DFT (PBEsol) predicts that LuPtCu4 [F-43m] has a density of states within about 0.2 eV of the Fermi energy of 0.613 states/eV per atom. DFT (PBEsol) gives Be2Ir4GaAl [R-3m] (+0.8% biaxial strain in the (0001) plane) a density of states within about 0.2 eV of the Fermi energy of 0.272 states/eV per atom, an energy relative to the unstrained structure of 2.024 meV per atom and an average in-plane stress (tensile positive) of 3.437 GPa. LDA (VWN) predicts that MoN [P63/mmc] (+2% biaxial strain in the (0001) plane, other dimensions held) has a density of states within about 0.2 eV of the Fermi energy of 0.430 states/eV per atom. DFT (LDA) gives In3Ag7 [P3m1] a density of states within about 0.2 eV of the Fermi energy of 0.316 states/eV per atom. PBE+D3(BJ) predicts that VSn2S6 [P-3m1] (+2% biaxial strain in the (0001) plane, other dimensions held) has a density of states within about 0.2 eV of the Fermi energy of 0.376 states/eV per atom, a near-E_F spin polarization of 86.52 %, a highest spin magnetic moment among all atomic sites of 1.172 μ_B, an energy relative to the unstrained structure of 7.962 meV per atom and an average in-plane stress (tensile positive) of 2.817 GPa. DFT (PBE) gives Ge2SnSiN4 [I-4] (remark: doubtful) a density of states within about 0.2 eV of the Fermi energy of 0.148 states/eV per atom. vdW-DF gives WHf2S3Te3 [Cm] a density of states within about 0.2 eV of the Fermi energy of 0.652 states/eV per atom. WC gives Pd3Co [P63/mmc] (pressurized to 4 GPa) a density of states within about 0.2 eV of the Fermi energy of 1.338 states/eV per atom, a near-E_F spin polarization of -72.28 % and a highest spin magnetic moment among all atomic sites of 2.091 μ_B. In the lab, Pd3Co (phase not stated) at ambient pressure shows an ordered moment of 2 μB (for Co, neutron diffraction). PBE+D3(BJ) predicts that CuInO2 [P3m1] has a density of states within about 0.2 eV of the Fermi energy of 0.440 states/eV per atom and an average electron speed at the Fermi level of 1.844 10⁵ m/s. DFT (LDA) predicts that CaF2-type CoSi2 (pressurized to 2 GPa) has a density of states within about 0.2 eV of the Fermi energy of 0.339 states/eV per atom and an average electron speed at the Fermi level of 7.506 10⁵ m/s. DFT (r2SCAN) gives ZrHf4N5 [I4/mmm] (biaxially strained by +2% in the (001) plane) a density of states within about 0.2 eV of the Fermi energy of 0.313 states/eV per atom, an energy relative to the unstrained structure of 16.99 meV per atom and an average in-plane stress (tensile positive) of 11.55 GPa. DFT (PBE) gives a freestanding sheet of TaCrSe4 a density of states within about 0.2 eV of the Fermi energy of 0.364 states/eV per atom, a near-E_F spin polarization of 10.36 % and a highest spin magnetic moment among all atomic sites of 2.394 μ_B.